First-principles data

Crystal  Case  Method  Remark  Infrared intensity I_⊥ (per cell, field perpendicular to the surface plane) [km/mol]
Cl-passivated Si(100)-2×1 surface made up of Cl–Si–Si–Cl dimers  band of the Si-Cl stretch of Cl bonded to Si (mixed with the motion of the slab's own bonds; the higher in wavenumber of 2 such; one mode per cell), cell covering 1.2 square nanometres  rev-vdW-DF2  not checked against measurements  93